Simulation summary

We ran rVV10 on a neutral vacant vanadium site (site 2 of 3) in WV₃SeTe₇ (space group R3m, rhombohedral) (cell size N_atoms = 36) and found that its largest single-site spin moment (m_max) is 1.031 Bohr magnetons.
We ran r2SCAN+D3(BJ)-ATM on V₃Mo₂Ru (space group Cmmm, orthorhombic) and found that its calculated energy gap is 0.00 eV.
We ran r2SCAN+rVV10 on a palladium atom occupying a platinum lattice site in CoPt₃Se₈ (space group R-3m, rhombohedral) (dopant: Pd, 8.33%) and found that its cell length a is 7.305 Å, its unit-cell parameter c is 16.61 Å, its average of the 6 shortest interatomic distances from the doping site is 2.504 Å and its per-atom volume change ΔV/V_0 is 0.164 %.
When a platinum atom occupying a palladium lattice site (5-fold site) in Sr₂Pd₃AlSi₄ (space group C222, orthorhombic) (1 out of 9) is calculated with HISS, the D(E) averaged from about 0.4 eV below to about 0.4 eV above E_F is 0.285 states/eV per atom.
When a bismuth atom occupying a ruthenium lattice site in Ru₂Al₃ (space group I4/mmm, tetragonal) (1 out of 10) is calculated with WC (remark: doubtful: it includes the strain energy of another functional's geometry), the substitutional energy is 4.02 eV.
We ran SevenNet-l3i5 (machine-learned potential) on NdIrInAlGa₃ (space group Fmmm, orthorhombic) (remark: not the ground state) and found that its transverse elastic wave velocity in the polycrystal is 1.934 km s⁻¹ and its Debye temperature derived from elastic moduli is 238.2 K.
When the (11-20) surface of LiLuTe2 (space group R-3m) (10.5 Å film) is calculated with vdW-DF2, the E_vac − E_CBM is 3.82 eV.
When a neutral Pd interstitial in PdTl2F5 (space group P4/mmm) (32-atom cell) is calculated with DFT-PBEsol, the D(E) averaged from about 0.4 eV below to about 0.4 eV above E_F is 0.234 states/eV per atom.